1. 4H-SiC(0001), with one OH on each top Si atom, tricarbonyl(2,3-dimethylbutadiene)ruthenium adsorbed, 0.98 nm² cell: HSE06-D3(BJ)//r2SCAN+rVV10 (remark: not checked against measurements; on the hexagonally stacked one of this polytype's two terraces) adsorption energy for molecular (undissociated) adsorption, negative if favorable -0.62 eV
2. amorphous Si3N4 with 4.3×10¹⁴ cm⁻² NH2 and 4.3×10¹⁴ cm⁻² NH, bis(N,N'-diisopropylacetamidinato)manganese adsorbed, 2.33 nm² supercell: rev-vdW-DF2//r2SCAN+rVV10 (remark: not checked against measurements; one patch of a glass that a learned potential made; the adsorbed molecule has a nearly broken bond; the slab has a lower form) adsorption energy for molecular (undissociated) adsorption, negative if favorable -0.99 eV
3. clean Cu(111) surface, tricarbonyl(trimethylenemethane)ruthenium adsorbed on a full inhibitor layer of p-toluidine (bound by toluidine → C7H8N* + ½ H2; 4.0 per nm²), 1.48 nm² supercell: optB88-vdW//r2SCAN+rVV10 (remark: not checked against measurements) adsorption energy for molecular (undissociated) adsorption, negative if favorable -0.56 eV
4. θ-TaN(0001) surface with NH at full coverage in place of the next N layer, bis(ethylcyclopentadienyl)ruthenium adsorbed, 0.89 nm² supercell: optB88-vdW//r2SCAN+rVV10 (remark: not checked against measurements; a structure isn't fully relaxed; crowded by its periodic images; its electronic state is in doubt) adsorption energy for molecular (undissociated) adsorption, negative if favorable -1.19 eV
5. bare TiN(100) slab, MoCl5 adsorbed on a full inhibitor layer of diethyl disulfide (bound by Et2S2 → 2 C2H5S*; 2.8 per nm²), 1.78 nm² supercell: r2SCAN+rVV10 (remark: not checked against measurements; its electronic state is in doubt; the adsorbed precursor is ionized, so this holds only at about one per cell) adsorption energy for molecular (undissociated) adsorption, negative if favorable -1.58 eV
6. amorphous WO3 with 4.1 × 10¹⁴ OH/cm² (model of W native oxide), MoCl5 adsorbed on a full inhibitor layer of acetic acid (bound by AcOH + OH* → C2H3O2* + H2O; 3.4 per nm²), 1.46 nm² supercell: optB88-vdW//r2SCAN+rVV10 (remark: not checked against measurements; one patch of a glass that a learned potential made) adsorption energy for molecular (undissociated) adsorption, negative if favorable -1.22 eV
7. clean W(110) surface, Si2Cl6 adsorbed on a full inhibitor layer of butanethiol (bound by BuSH → C4H9S* + ½ H2; 6.1 per nm²), 1.48 nm² supercell: optB88-vdW//r2SCAN+rVV10 (remark: not checked against measurements) adsorption energy for molecular (undissociated) adsorption, negative if favorable -0.49 eV
8. clean Ru(0001) surface, HfCl4 adsorbed on a full inhibitor layer of 1-octanethiol (bound by OctSH → C8H17S* + ½ H2; 5.7 per nm²), 1.57 nm² supercell: r2SCAN+rVV10 (remark: not checked against measurements) adsorption energy for molecular (undissociated) adsorption, negative if favorable -0.29 eV
9. clean Rh(111) surface, MoCl5 adsorbed on a full inhibitor layer of butanethiol (bound by BuSH → C4H9S* + ½ H2; 7.0 per nm²), less one molecule per cell,, 0.99 nm² supercell: optB88-vdW//r2SCAN+rVV10 (remark: not checked against measurements; its electronic state is in doubt; r2SCAN+rVV10's magnetism here may be an artefact; the adsorbed precursor is ionized, so this holds only at about one per cell; the reference layer relaxed to a lower form) adsorption energy for molecular (undissociated) adsorption, negative if favorable -1.42 eV
10. bare Ir(111), (cyclopentadienyl)tris(dimethylamido)hafnium adsorbed, 1.02 nm² cell: r2SCAN+rVV10 (remark: crowded by its periodic images; the adsorbed molecule has a nearly broken bond) adsorption energy for molecular (undissociated) adsorption, negative if favorable -3.95 eV
11. methyl-terminated amorphous SiO2 with residual OH (2.8 Si-CH3 and 1.4 OH per nm²), a model of SiOCH, bis(1-dimethylamino-2-propoxo)copper adsorbed, 1.45 nm² supercell: rev-vdW-DF2//r2SCAN+rVV10 (remark: not checked against measurements; one patch of a glass that a learned potential made; the slab may have a lower form) adsorption energy for molecular (undissociated) adsorption, negative if favorable -1.29 eV
12. OH-terminated hexagonal La2O3(0001) at a coverage of 10.0 OH nm⁻², bis(ethylcyclopentadienyl)ruthenium adsorbed, 1.20 nm² supercell: r2SCAN+rVV10 (remark: not checked against measurements; the slab has a lower form; the surface has many forms, and lower ones may exist) adsorption energy for molecular (undissociated) adsorption, negative if favorable -1.00 eV
13. O-precovered Mo(110) (θ = 0.5 ML, threefold hollows, 2×1 structure), (cyclopentadienyl)tris(dimethylamido)hafnium adsorbed, 1.12 nm² supercell: rev-vdW-DF2//r2SCAN+rVV10 (remark: not checked against measurements; crowded by its periodic images) adsorption energy for molecular (undissociated) adsorption, negative if favorable -1.48 eV
14. amorphous Al2O3 with 7.2 OH per nm², MoCl5 adsorbed on a full inhibitor layer of benzoic acid (bound by PhCOOH + OH* → C7H5O2* + H2O; 4.5 per nm²), 1.11 nm² cell: HSE06-D3(BJ)//r2SCAN+rVV10 (remark: not checked against measurements; its electronic state is in doubt; one patch of a glass that a learned potential made; the slab has a lower form) adsorption energy for molecular (undissociated) adsorption, negative if favorable -0.50 eV
15. amorphous HfO2 with 6.7 OH per nm², GaCl3 adsorbed on a full inhibitor layer of (dimethylamino)trimethylsilane (bound by SiMe3(NMe2) + H* → SiC3H9* + C2H7N; 2.5 per nm²), 1.19 nm² cell: ωB97M-V//r2SCAN+rVV10 (remark: not checked against measurements; one patch of a glass that a learned potential made) adsorption energy for molecular (undissociated) adsorption, negative if favorable -2.09 eV
16. amorphous MoO3 with 4.1 OH per nm² (a model of molybdenum's native oxide), HfCl4 adsorbed on a full inhibitor layer of pyridine (bound by pyridine → C5H4N* + H*; 2.0 per nm²), 1.46 nm² cell: optB88-vdW//r2SCAN+rVV10 (remark: not checked against measurements; its electronic state is in doubt; one patch of a glass that a learned potential made) adsorption energy for molecular (undissociated) adsorption, negative if favorable -2.06 eV